HSE06@PBE gives CsAgO (I4/mmm) a calculated direct band gap of 2.945 eV.